| Formula | System | Theory | Remark | Result |
|---|---|---|---|---|
| F_O in amorphous In-Ga-Zn-O (In:Ga:Zn = 3:2:1) | O site, originally CN = 4 with r(O–Ga) = 1.88, 1.89 Å and r(O–In) = 2.25, 2.29 Å, EC − EF = 0, w.r.t. ½F2 and ½O2 | r2SCAN | a learned potential made the glass; not checked against measurements; one site in one model | E_f (q = +1) -0.68 eV |
| CH2C(CH2)O adsorbed on Pt(111) | - | optB88-vdW//rev-vdW-DF2 | the same calculation in rev-vdW-DF2 missed its lab check | ΔEf (vs. CH4(g), H2O(g), H2(g)) 2.61 eV |